r2SCAN+D3(BJ) gives an As dopant on a Ge site (As$_{\mathrm{Ge}}$) (site 2 of 2) in monoclinic GeNO$_2$ (Pm, monoclinic) (1 in 8) (remark: doubtful: the cell isn't fully relaxed) a net spin magnetization integrated over the cell of 1 μ_B and a maximum atom-resolved spin moment of 0.174 μ_B.

MACE-MPA-0 (machine-learned potential) predicts that a Si dopant on a C site (Si$_{\mathrm{C}}$) (4-fold site) in calcium acetylide-III (1 in 48) has a substitutional energy of 2.4 eV.